Formula  Method  Remark  n at 1550 nm
amorphous Sb23Ag15Ge14Te48  r²SCAN with HSE06's shift  a learned potential made the glass  5.060
glassy S0.4Sb0.33Ge0.27  r²SCAN with HSE06's shift  a learned potential made the glass  3.829